Calculations on the (210) surface of Ba7Tc8O24 [Pm-3m] with DFT-r2SCAN yield a surface energy per unit area of 1.38 J m-2.

Calculations on Al2Sn2O5 [P-1] with r2SCAN+rVV10 yield a cell volume per atom of 12.4 Å3/atom.

With r2SCAN+rVV10, we obtain for Sc2Au3P4 [C2/m, monoclinic] an enthalpy of formation of -0.64 eV/atom.

Calculations on Be2AlO2N [P-3m1, trigonal] with DFT-r2SCAN yield a cell volume per atom of 7.5 Å3/atom.

With DFT-r2SCAN, we obtain for TiPd3Si3 [P-62m, hexagonal] (remark: the magnetic order is undecided) a maximum on-site magnetic moment of 0.28 μB, a spontaneous magnetization of 0.04 T, a Fermi-level spin polarization magnitude of 0.00 % and an E(lowest non-FM order) − E(FM) of 0.0 meV per magnetic atom.

Calculations on a Tm3B49C7(11-2) slab [P1, triclinic] with DFT-r2SCAN (remark: may be polar) yield a surface energy per unit area of 2.79 J m-2.

With DFT-r2SCAN, we obtain for a Mg2CoRh5B2(110) slab [P4/mbm, tetragonal] a workfunction of 4.40 eV.

Calculations on NaHf2O3(BO3) [Pc, monoclinic] with DFT-r2SCAN yield a calculated E_g (direct) of 4.95 eV.